compound; case; method; remark; result
β-Ga2O3 (C2/m) with Hf on 1.67% of the Ga sites (6.3×10²⁰ cm⁻³); periodic array of neutral dopants, site beside 6 O, at the undoped r2SCAN lattice, no spin-orbit coupling; r²SCAN; not checked against measurements; "VBM energy of the doped crystal relative to the pristine VBM, after alignment at the host cores -0.026 eV; valence-band-edge spectral weight after doping 97 %; Hf contribution to the valence band maximum 0.0 %; host-core-aligned shift of the conduction band minimum (CBM) with doping 0.017 eV; retained spectral weight at the conduction band minimum (CBM) 99 %; Hf contribution to the conduction band minimum 0.5 %"
In2O3 (Ia-3) with Lu on 3.12% of the In sites (9.5×10²⁰ cm⁻³); periodic array of neutral dopants, site beside 6 O, at the undoped r2SCAN lattice, site symmetry 2, no spin-orbit coupling; r²SCAN; "not checked against measurements; another form is close in energy, and other methods may prefer it"; "VBM energy of the doped crystal relative to the pristine VBM, after alignment at the host cores -0.011 eV; valence-band-edge spectral weight after doping 97 %; Lu contribution to the valence band maximum 0.1 %; host-core-aligned shift of the conduction band minimum (CBM) with doping 0.084 eV; retained spectral weight at the conduction band minimum (CBM) 98 %; Lu contribution to the conduction band minimum 0.9 %"
P63mc phase of ZnO incorporating 2.6×10²¹ Sr atoms per cm³ in place of 6.25% of its Zn atoms; non-SOC calculation, ordered array of neutral impurities, host at its undoped r2SCAN lattice constants; r²SCAN; not checked against measurements; "VBM energy of the doped crystal relative to the pristine VBM, after alignment at the host cores 0.056 eV; valence-band-edge spectral weight after doping 81 %; Sr contribution to the valence band maximum 0.4 %; host-core-aligned shift of the conduction band minimum (CBM) with doping 0.166 eV; retained spectral weight at the conduction band minimum (CBM) 89 %; Sr contribution to the conduction band minimum 1.5 %"
V-substituted 2H-MoS₂ (P63/mmc, 12.5% of the Mo sublattice, 2.3×10²¹ dopants/cm³); bulk layered material, ordered neutral dopants, lattice constants fixed at pristine r2SCAN+rVV10 values, SOC neglected; HSE06 on r2SCAN+rVV10 geometries; not checked against measurements; "VBM energy of the doped crystal relative to the pristine VBM, after alignment at the host cores 0.365 eV; valence-band-edge spectral weight after doping 90 %; V contribution to the valence band maximum 21 %; host-core-aligned shift of the conduction band minimum (CBM) with doping 0.122 eV; retained spectral weight at the conduction band minimum (CBM) 97 %; V contribution to the conduction band minimum 7.6 %"
Si3Ge (P-4m2) with Ga on 12.5% of the Ge sites (1.5×10²¹ cm⁻³); ordered alloy, periodic array of neutral dopants, at the undoped r2SCAN lattice, no spin-orbit coupling; r²SCAN; not checked against measurements; "VBM energy of the doped crystal relative to the pristine VBM, after alignment at the host cores 0.191 eV; valence-band-edge spectral weight after doping 95 %; Ga contribution to the valence band maximum 7.3 %; host-core-aligned shift of the conduction band minimum (CBM) with doping 0.128 eV; retained spectral weight at the conduction band minimum (CBM) 96 %; Ga contribution to the conduction band minimum 3.7 %"
GaAs (F-43m) with S on 6.25% of the As sites (1.4×10²¹ cm⁻³); periodic array of neutral dopants, at the undoped r2SCAN lattice, no spin-orbit coupling; HSE06 on r2SCAN geometries; not checked against measurements; "VBM energy of the doped crystal relative to the pristine VBM, after alignment at the host cores -0.139 eV; valence-band-edge spectral weight after doping 95 %; S contribution to the valence band maximum 2.5 %; host-core-aligned shift of the conduction band minimum (CBM) with doping -0.269 eV; retained spectral weight at the conduction band minimum (CBM) 93 %; S contribution to the conduction band minimum 4.4 %"
F-43m InAs host with carbon incorporated at 1.56% of the arsenic lattice positions (2.8×10²⁰ cm⁻³); neutral dopants in a periodic supercell, lattice constants fixed at the undoped r2SCAN+rVV10 values, without SOC; r²SCAN; not checked against measurements; "VBM energy of the doped crystal relative to the pristine VBM, after alignment at the host cores 0.014 eV; valence-band-edge spectral weight after doping 99 %; C contribution to the valence band maximum 1.1 %; host-core-aligned shift of the conduction band minimum (CBM) with doping -0.029 eV; retained spectral weight at the conduction band minimum (CBM) 98 %; C contribution to the conduction band minimum 1.1 %"
Ge-doped InAs (F-43m, 6.25% of As sites substituted, 1.1×10²¹ cm⁻³); neutral dopants in a periodic supercell, lattice constants fixed at the undoped r2SCAN+rVV10 values, without SOC; HSE06 on r2SCAN geometries; not checked against measurements; "VBM energy of the doped crystal relative to the pristine VBM, after alignment at the host cores 0.200 eV; valence-band-edge spectral weight after doping 93 %; Ge contribution to the valence band maximum 9.8 %; host-core-aligned shift of the conduction band minimum (CBM) with doping 0.138 eV; retained spectral weight at the conduction band minimum (CBM) 98 %; Ge contribution to the conduction band minimum 3.3 %"
3C-SiC (F-43m) with Ga on 3.7% of the Si sites (1.8×10²¹ cm⁻³); periodic array of neutral dopants, at the undoped r2SCAN lattice, no spin-orbit coupling; HSE06 on r2SCAN geometries; not checked against measurements; "VBM energy of the doped crystal relative to the pristine VBM, after alignment at the host cores 0.268 eV; valence-band-edge spectral weight after doping 73 %; Ga contribution to the valence band maximum 7.4 %; VB edge exchange splitting (minority spin minus majority spin) 0.089 eV; host-core-aligned shift of the conduction band minimum (CBM) with doping 0.116 eV; retained spectral weight at the conduction band minimum (CBM) 98 %"
Ge (Fd-3m) with C on 1.85% of the Ge sites (8.1×10²⁰ cm⁻³); periodic array of neutral dopants, at the undoped r2SCAN lattice, no spin-orbit coupling, conduction band edge taken at L; LAK on r2SCAN geometries; "not checked against measurements; the doped cell is a semimetal"; "VBM energy of the doped crystal relative to the pristine VBM, after alignment at the host cores -0.016 eV; valence-band-edge spectral weight after doping 97 %; C contribution to the valence band maximum 1.1 %; host-core-aligned shift of the conduction band minimum (CBM) with doping -0.260 eV; retained spectral weight at the conduction band minimum (CBM) 68 %; C contribution to the conduction band minimum 7.1 %"
F-43m SiGe host with nitrogen incorporated at 3.7% of the germanium lattice positions (8.7×10²⁰ cm⁻³); neutral dopants periodically arranged in the ordered alloy, cell fixed to the undoped r2SCAN one, site point group 3m, spin-orbit interaction omitted; TASK on r2SCAN geometries; "not checked against measurements; another form is close in energy, and other methods may prefer it"; "VBM energy of the doped crystal relative to the pristine VBM, after alignment at the host cores -0.061 eV; valence-band-edge spectral weight after doping 86 %; N contribution to the valence band maximum 1.7 %; VB edge exchange splitting (minority spin minus majority spin) -0.004 eV"
Ge (Fd-3m) with Sb on 1.85% of the Ge sites (8.1×10²⁰ cm⁻³); periodic array of neutral dopants, at the undoped r2SCAN lattice, no spin-orbit coupling, conduction band edge taken at L; LAK on r2SCAN geometries; not checked against measurements; "VBM energy of the doped crystal relative to the pristine VBM, after alignment at the host cores -0.057 eV; valence-band-edge spectral weight after doping 99 %; Sb contribution to the valence band maximum 2.7 %; host-core-aligned shift of the conduction band minimum (CBM) with doping -0.066 eV; retained spectral weight at the conduction band minimum (CBM) 99 %; Sb contribution to the conduction band minimum 3.8 %"
4H-SiC (P63mc) with a substitutional B concentration of 1.3×10²¹/cm³ (2.78% of Si lattice sites); periodic supercell, dopant charge state q = 0, h site next to 4 C, undoped r2SCAN cell parameters, site point group 3m, SOC not included; LAK on r2SCAN geometries; "not checked against measurements; another form is close in energy, and other methods may prefer it"; "VBM energy of the doped crystal relative to the pristine VBM, after alignment at the host cores 0.164 eV; valence-band-edge spectral weight after doping 93 %; B contribution to the valence band maximum 1.8 %; host-core-aligned shift of the conduction band minimum (CBM) with doping 0.111 eV; retained spectral weight at the conduction band minimum (CBM) 99 %; B contribution to the conduction band minimum 0.3 %"
InP (F-43m) with Cd on 1.56% of the In sites (3.1×10²⁰ cm⁻³); periodic array of neutral dopants, at the undoped r2SCAN+rVV10 lattice, no spin-orbit coupling; TASK on r2SCAN geometries; not checked against measurements; "VBM energy of the doped crystal relative to the pristine VBM, after alignment at the host cores 0.058 eV; valence-band-edge spectral weight after doping 95 %; Cd contribution to the valence band maximum 1.8 %; host-core-aligned shift of the conduction band minimum (CBM) with doping 0.030 eV; retained spectral weight at the conduction band minimum (CBM) 99 %; Cd contribution to the conduction band minimum 0.3 %"
2H-MoSe2 (P63/mmc) with Nb on 4.17% of the Mo sites (6.7×10²⁰ cm⁻³); bulk layered crystal, periodic array of neutral dopants, at the undoped r2SCAN+rVV10 lattice, no spin-orbit coupling; TASK on r2SCAN+rVV10 geometries; not checked against measurements; "VBM energy of the doped crystal relative to the pristine VBM, after alignment at the host cores 0.074 eV; valence-band-edge spectral weight after doping 96 %; Nb contribution to the valence band maximum 3.3 %; host-core-aligned shift of the conduction band minimum (CBM) with doping 0.031 eV; retained spectral weight at the conduction band minimum (CBM) 97 %; Nb contribution to the conduction band minimum 0.4 %"
Ge-doped InGaZnO₄ (R3m, 25% of Ga sites substituted, 3.1×10²¹ cm⁻³); crystalline, separate Ga and Zn layers, periodic dopants (q = 0), undoped r2SCAN cell, w/o SOC; HSE06 on r2SCAN geometries; not checked against measurements; "VBM energy of the doped crystal relative to the pristine VBM, after alignment at the host cores -0.136 eV; valence-band-edge spectral weight after doping 96 %; Ge contribution to the valence band maximum 0.1 %; host-core-aligned shift of the conduction band minimum (CBM) with doping -0.559 eV; retained spectral weight at the conduction band minimum (CBM) 97 %; Ge contribution to the conduction band minimum 8.6 %"